Computed values

[HSE06] Pd12V (Im-3): density of states within about 0.4 eV of the Fermi level = 0.817 states/eV per atom, shear modulus (Hill average) = 46.53 GPa, Young's modulus (Hill average) = 127.4 GPa, elastic constant C11 = 243.0 GPa, elastic constant C12 = 121.4 GPa, elastic constant C44 = 38.85 GPa
[r2SCAN] InAu2Lu2 (P4/mbm), zinc-on-gold substitution, 1 in 12: density of states within about 0.4 eV of the Fermi level = 0.502 states/eV per atom
[HISS] AlNbHf2 (Cmcm), neutral hydrogen interstitial, 32-atom cell: density of states within about 0.4 eV of the Fermi level = 0.637 states/eV per atom
[PBEsol] uranium nitride chloride (P4/nmm), selenium-on-chlorine substitution, 12.5% Se: density of states within about 0.4 eV of the Fermi level = 1.651 states/eV per atom, spin polarisation near the Fermi level = 92.80 %, net spin moment of the cell = 14.96 μB, largest spin moment on one atom = 1.498 μB
[PBEsol] AgCu8Se6 (R-3), Te substituting for Se, 1 in 12: density of states within about 0.4 eV of the Fermi level = 0.486 states/eV per atom
[PBEsol+D3(BJ)] Zn4Mg6Sr (P-6m2), lead-on-magnesium substitution (12-fold site), 1 in 18: density of states within about 0.4 eV of the Fermi level = 0.369 states/eV per atom
[TM] TiTaRuCo (Pmmm), Mn substituting for Ta, 1 in 8: density of states within about 0.4 eV of the Fermi level = 0.569 states/eV per atom, spin polarisation near the Fermi level = 42.62 %, net spin moment of the cell = 15.94 μB, largest spin moment on one atom = 3.575 μB
[r2SCAN] K3ScTa2O9 (P-3m1): density of states within about 0.4 eV of the Fermi level = 0.561 states/eV per atom
[HSE06] TaTiSr2O6 (Fm-3m), scandium-on-strontium substitution, 1 in 8 (remark: doubtful: the cell's symmetry or starting geometry may have kept it from a lower structure): density of states within about 0.4 eV of the Fermi level = 0.295 states/eV per atom
[r2SCAN] Nb5HfC3N3 (P3m1): density of states within about 0.4 eV of the Fermi level = 0.309 states/eV per atom
[HSE06] Pt6LaGe3Si (P-6m2), neutral germanium vacancy defect, 33-atom cell: density of states within about 0.4 eV of the Fermi level = 0.312 states/eV per atom
[SG4] AlY2Mg (P4/mmm), gallium-on-aluminum substitution, 1 in 8: density of states within about 0.4 eV of the Fermi level = 0.732 states/eV per atom